First-principles data

According to r²SCAN, Ga4 Sn3 Sr11 (Fm-3m, no. 225) has an enthalpy of formation of -0.59 eV per atom.
At the r2SCAN+rVV10 level, Ca2MgO2Br2 (I4/mmm) shows an enthalpy of formation of -2.73 eV per atom.
At the r2SCAN+rVV10 level, C16H12Cl4CuN2O5 (P-1, no. 2) shows an enthalpy of formation of -0.33 eV per atom.
According to r²SCAN, Cu2HfTe2Se (C2/m) has an enthalpy of formation of -0.65 eV per atom.
At the r²SCAN level, Ag3 Al1 Sr2 (Cm, no. 8) shows an enthalpy of formation of -0.27 eV per atom.
According to r²SCAN, Ce1 Ni2 Zn1 (P63/mmc, no. 194) has an enthalpy of formation of -0.33 eV per atom.
According to r²SCAN, Ag1 F6 Lu1 Rb2 (I4/m, no. 87) has an enthalpy of formation of -3.18 eV per atom.
At the r²SCAN level, Cr1 Mo2 N1 Pt1 (P4/mmm, no. 123) shows an enthalpy of formation of -0.32 eV per atom.
At the r2SCAN+U level, F3 Fr1 O1 V1 (Pbam, no. 55) shows an enthalpy of formation of -2.98 eV per atom.
At the r²SCAN level, Y4GaSiN (Cmcm) shows an enthalpy of formation of -1.01 eV per atom.
At the r²SCAN level, Ag2 Li1 O4 V1 (I-4, no. 82) shows an enthalpy of formation of -1.68 eV per atom.
According to r2SCAN+rVV10, Al1 Se3 Y1 (Pm, no. 6) has an enthalpy of formation of -1.53 eV per atom.
According to r2SCAN+rVV10, Au1 La3 O1 (Cmcm, no. 63) has an enthalpy of formation of -1.58 eV per atom.
According to r²SCAN, As2 La1 Ti1 (R-3m, no. 166) has an enthalpy of formation of -1.32 eV per atom.
At the r²SCAN level, Al2 Cu1 S4 (Fd-3m, no. 227) shows an enthalpy of formation of -0.96 eV per atom.
According to r²SCAN, La10S19 (P42/n) has an enthalpy of formation of -2.21 eV per atom.
At the r²SCAN level, La3 Si3 Zn2 (Cmcm, no. 63) shows an enthalpy of formation of -0.67 eV per atom.
According to r²SCAN, Co2 Ga1 In2 (Immm, no. 71) has an enthalpy of formation of -0.01 eV per atom.
According to r²SCAN, In3 Sc1 Zr2 (Cmmm, no. 65) has an enthalpy of formation of -0.46 eV per atom.
According to r²SCAN, ordered Ta0.25Nb0.75Mo2 (Immm, no. 71) has an enthalpy of formation of -0.13 eV per atom.
According to r²SCAN, Au1 Np1 O6 Rb2 (I4/mmm, no. 139) has an enthalpy of formation of -1.92 eV per atom.
According to r²SCAN, cadmium orthovanadate (Cmce, no. 64) has an enthalpy of formation of -2.03 eV per atom.
At the r²SCAN level, Ce1 Cl1 Nb1 O4 (C2/m, no. 12) shows an enthalpy of formation of -2.99 eV per atom.
At the r2SCAN+rVV10 level, Ag1 I6 K2 Rb3 (C2/m, no. 12) shows an enthalpy of formation of -1.43 eV per atom.
According to r²SCAN, Pd8 Sb2 Si1 (C2/m, no. 12) has an enthalpy of formation of -0.47 eV per atom.
At the r²SCAN level, SrLa3Pt8 (R3m) shows an enthalpy of formation of -1.11 eV per atom.
According to r2SCAN+rVV10, C19H15NO4 (P-1, no. 2) has an enthalpy of formation of -0.21 eV per atom.
At the r²SCAN level, thallic arsenate (Cmcm, no. 63) shows an enthalpy of formation of -1.12 eV per atom.
According to r²SCAN, Nb1 Ta2 (I4/mmm, no. 139) has an enthalpy of formation of 0.00 eV per atom.
According to r2SCAN+rVV10, At1 Cl1 Eu1 (Pnma, no. 62) has an enthalpy of formation of -2.23 eV per atom.
According to r²SCAN, Ba3 Cr1 N3 (Cmcm, no. 63) has an enthalpy of formation of -0.82 eV per atom.
At the r²SCAN level, Ir2 Pd3 Ti4 (C2/m, no. 12) shows an enthalpy of formation of -0.70 eV per atom.